* hydroxyl-terminated bixbyite In₂O₃(111) with 3.4 bridging OH groups per square nanometer, F atom (in F5W; bonded to W; F-W 1.89 Å) of the adsorbed product of the step O-H* + WF6 → O-WF5* + HF, coverage 0.56 per nm²: r2SCAN ΔSCF on r2SCAN+rVV10 geometries (remark: not checked against measurements; the product may have lower forms) F 1s binding-energy shift excluding final-state relaxation, relative to F bound to W in gaseous WF₆ -2.64 eV